Crystal & Case & Functional & Remark & Result \\
\hline
hydroxylated ($\bar{1}$11) surface of monoclinic HfO$_2$, bearing 2.3 terminal and 2.3 bridging OH groups per square nanometre & reaction O-Hf(C5H5)(NMe2)2* + O3 → O-Hf(C5H5)(NMe2)(NMeCH2-OOOH)* (oxidant's insertion; following O-H* + HfCp(NMe2)3 → O-Hf(C5H5)(NMe2)2* + HNMe2; the grafted Hf is bonded to two O of the surface), 1.31 nm² surface cell & rev-vdW-DF2//r2SCAN+rVV10 & not checked against measurements; a barrierless path may exist; a higher saddle may lie on the way; an electron probably moves on adsorption; its electronic state is in doubt; one determinant describes ozone poorly; the surface has already gained unpaired spins & transition-state energy relative to the adsorbed state 1.00 eV \\
amorphous SiO$_2$ with 4.1 OH/nm² & reaction Ru(PhEt)(Et-chd) → Ru(PhEt)* + Et-chd (Ru(PhEt)(Et-chd) = (1-ethyl-1,4-cyclohexadiene)(ethylbenzene)ruthenium) at a full inhibitor layer of (dimethylamino)trimethylsilane (bound by SiMe3(NMe2) + H* → SiC3H9* + C2H7N; 2.8 per nm²), 1.45 nm² supercell & r2SCAN+rVV10 & not checked against measurements; a higher saddle may lie on the way; crowded by its periodic images; from a constrained structure, not a true saddle; one patch of a glass that a learned potential made; the constraint may raise the top; the slab has a lower form; the top is only rough & ΔE‡ (from the adsorbed state) 4.10 eV \\
dimer-reconstructed Si(100)-(2×1) surface with each dimer atom capped by one Br & etch step (*Si)2(*SiBr)SiBr + HBr(g) → (*Si)(*SiBr)SiBr2 + *SiH (HBr breaking the Si-Si back bond), 1.18 nm² surface cell & r2SCAN+rVV10 & this method missed its lab check on barriers; a higher saddle may lie on the way; other bonds change too & ΔE‡ relative to the adsorbed state 2.17 eV; E$_{TS}$ relative to the separated reactants 1.96 eV; maximum energy climb along the reaction path, from any state to a later one 2.17 eV \\
β-Si$_3$N$_4$(0001) surface with 6.0 NH$_2$ groups and 6.0 NH groups per nm² & etch step (*N)2(*NH)SiF + H2O(g) → (*N)2SiF(OH)···*NH2 (H2O adding across the Si-N back bond (to *NH); biaxially strained by +2%), 1.56 nm² surface cell & RPBE//r2SCAN+rVV10 & r2SCAN+rVV10 missed its lab check on barriers & intrinsic activation barrier (referenced to the adsorbed reactants) 2.00 eV; E$_{TS}$ (relative to separated reactants) 1.85 eV; reverse activation barrier 0.68 eV \\
otherwise bare Ge(001)-(2×1) & reaction SiH3* → SiH2* + H* (decomposition of an adsorbed fragment; the group's H moves to a surface Ge atom that is bonded to its site, and its Si atom bonds to a surface Ge atom that is bonded to its site) at neighbouring atoms of two dimers in one row (Ge-SiH3 and Ge-H), 2.56 nm² surface cell & HSE06-D3(BJ)//r2SCAN+rVV10 & r2SCAN+rVV10 missed its lab check on barriers; a state with two lone dangling bonds may have a lower, spin-polarized form & barrier height 0.62 eV; barrier for the reverse reaction 0.53 eV \\
a-Si$_2$N$_2$O with coverages of 1.7 nm⁻² for NH$_2$, 3.4 nm⁻² for OH and 3.4 nm⁻² for NH & etch step (*O)SiF3 + HF(g) → *OH + SiF4(g) (HF breaking the last Si-O back bond; once the site has reacted with 2 HF; the site also has a dative bond to *NH2), at the Si that starts bonded to F at 1.64, F at 1.64, F at 1.67, N at 1.75 and O at 1.77 Å, whose 1.77 Å bond breaks, 1.18 nm² cell & r2SCAN+rVV10 & this method missed its lab check on barriers; a higher saddle may lie on the way; its edge-sharing tetrahedra may be unusually reactive; one patch of a glass that a learned potential made; one site of one small amorphous model; the reference surface relaxed to a lower form; the saddle covers only a later part of the step; the surface is metastable, as it has a lower form & intrinsic activation barrier (referenced to the adsorbed reactants) 1.73 eV; E$_{TS}$ (relative to separated reactants) 0.99 eV \\
clean TiN(100) & reaction [C4H9S]* + Ru(dmbd)(CO)3 → [C4H9S]Ru(dmbd)(CO)2* + CO (Ru(dmbd)(CO)3 = tricarbonyl(2,3-dimethylbutadiene)ruthenium) at a full inhibitor layer of butanethiol (bound by BuSH → C4H9S* + ½ H2; 5.6 per nm²), less one molecule per cell,, 1.78 nm² supercell & rev-vdW-DF2//r2SCAN+rVV10 & not checked against measurements; from a constrained structure, not a true saddle; its electronic state is in doubt; the reference layer relaxed to a lower form & ΔE‡ (from the adsorbed state) 3.01 eV \\
otherwise H-terminated 4H-SiC(000$\bar{1}$) & reaction SiH2(g) → SiH2* (addition to dangling bonds; the Si atom bridges the two sites) at two neighbouring top atoms (bare C and bare C), 0.98 nm² surface cell & r2SCAN+rVV10 & this method missed its lab check on barriers; a spin crossing wasn't calculated; no saddle was found & reaction barrier referenced to the starting point of the path 0.00 eV \\
otherwise H-covered Si(110) & reaction Si2H6(g) → Si2H5* + H* (dissociative adsorption) at two bonded surface atoms (bare Ge and bare Ge), 1.25 nm² cell & HSE06-D3(BJ)//r2SCAN+rVV10 & r2SCAN+rVV10 missed its lab check on barriers & transition-state energy relative to the adsorbed state 0.65 eV; TS energy vs. separated reactants 0.07 eV; barrier for the reverse reaction 2.05 eV; overall barrier height, largest energy difference between any state and a later, higher one 0.65 eV \\
otherwise clean Si(001)-2×1, with one As atom just under the site & reaction Cl* + H* → HCl(g) (recombinative desorption) at the two atoms of one dimer (Si-Cl and Si-H), 2.36 nm² cell & HSE06-D3(BJ)//r2SCAN+rVV10 & r2SCAN+rVV10 missed its lab check on barriers; a lower path may exist; its electronic state is in doubt; no saddle was found & barrier height 2.94 eV \\
clean 2×1 Si(001) with all top-layer sites occupied by germanium & reaction Bi (adatom) + Ge (top layer) → Bi (top layer) + Ge (adatom) (an adatom's exchange into the top layer), 2.36 nm² surface cell & r2SCAN+rVV10 & not checked against measurements & barrier height 0.95 eV; barrier for the reverse reaction 1.20 eV \\
AlN(0001) with θ(NH$_2$) = 0.75 and θ(NH$_3$) = 0.25 per top-layer Al atom & reaction N-H* + HfCp(NMe2)3 → N-Hf(C5H5)(NMe2)2* + HNMe2 (HfCp(NMe2)3 = (cyclopentadienyl)tris(dimethylamido)hafnium), 1.00 nm² supercell & optB88-vdW//r2SCAN+rVV10 & r2SCAN+rVV10 missed its lab check on barriers; the polar slab has an unscreened field; the product isn't quite the equation's & ΔE‡ (from the adsorbed state) 2.20 eV; apparent activation energy relative to the separated reactants 1.21 eV \\
OH-terminated a-MoO$_3$ (4.1 OH/nm²) as a model for molybdenum native oxide & reaction C4H9S* → C4H8 + SH* at a full inhibitor layer of butanethiol (bound by BuSH + OH* → C4H9S* + H2O; 4.1 per nm²), 1.46 nm² supercell & r2SCAN+rVV10 & this method missed its lab check on layers' densities and losses; its electronic state is in doubt; may be too low, as electrons probably enter the slab's coarsely sampled conduction band; one patch of a glass that a learned potential made & activation energy E$_a$ 2.08 eV \\